Formula	Case	Method	Remark	W 4f7/2 core-level binding energy (CLBE, Fermi-level reference, aligned to one measured peak) [eV]	ΔBE(W 4f7/2) vs. the substrate peak [eV]
W(110) (clean surface)	surface W atom (bonded to H and 10 W, and to Si of the adsorbate; level with the adsorbate-free surface's top heavy atom; one of 2 alike) beside intact adsorbed SiH2Cl2, coverage 0.88 per nm²	RPBE ΔSCF on r²SCAN+rVV10 geometries	its lab check passed, but had no case like this; at best metastable, as a reacted form is lower	31.09	-0.30